Formula & Space group & Functional & Result \\
\hline
GaCd2AgSe2S2 & Cm & r2SCAN+rVV10 & second-order elastic constant C11 75.0 GPa; second-order elastic constant C12 35.2 GPa; second-order elastic constant C13 43.7 GPa; second-order elastic constant C22 73.8 GPa; second-order elastic constant C23 44.9 GPa; second-order elastic constant C33 77.0 GPa \\
InV2O6 & P-1 & r2SCAN+U & second-order elastic constant C45 0.5 GPa; second-order elastic constant C46 1.1 GPa; second-order elastic constant C56 -4.7 GPa \\
Mo3Ho2Si4 & P21/c & r2SCAN & second-order elastic constant C46 3.1 GPa \\
BiBr3 & C2/m & r2SCAN+rVV10 & second-order elastic constant C46 -0.5 GPa \\
monoclinic caesium tin chloride & - & r2SCAN+rVV10 & second-order elastic constant C44 7.4 GPa; second-order elastic constant C55 4.2 GPa; second-order elastic constant C66 4.2 GPa; second-order elastic constant C15 -0.8 GPa; second-order elastic constant C25 -0.3 GPa; second-order elastic constant C35 1.9 GPa \\
Au2AsP2 & C2/m & r2SCAN & second-order elastic constant C46 2.9 GPa \\
MgBiF5 & C2/c & r2SCAN & second-order elastic constant C44 35.1 GPa; second-order elastic constant C55 53.1 GPa; second-order elastic constant C66 17.3 GPa; second-order elastic constant C15 39.9 GPa; second-order elastic constant C25 -25.1 GPa; second-order elastic constant C35 -23.2 GPa \\
Sn5Co2Y4 & C2/m & r2SCAN & second-order elastic constant C44 54.7 GPa; second-order elastic constant C55 48.4 GPa; second-order elastic constant C66 40.7 GPa; second-order elastic constant C15 -0.1 GPa; second-order elastic constant C25 2.3 GPa; second-order elastic constant C35 -0.1 GPa \\
LiN3O4·2H2O & C2/c & r2SCAN+rVV10 & second-order elastic constant C46 -1.9 GPa \\
YCu2GaAl & P4/nmm & r2SCAN & second-order elastic constant C11 166 GPa; second-order elastic constant C12 56.7 GPa; second-order elastic constant C13 89.4 GPa; second-order elastic constant C33 139 GPa; second-order elastic constant C44 52.0 GPa; second-order elastic constant C66 47.7 GPa \\
RhCsF4 & P-1 & r2SCAN & second-order elastic constant C45 0.2 GPa; second-order elastic constant C46 -1.6 GPa; second-order elastic constant C56 3.4 GPa \\
GdKP4O12 & P21 & r2SCAN & second-order elastic constant C46 -3.6 GPa \\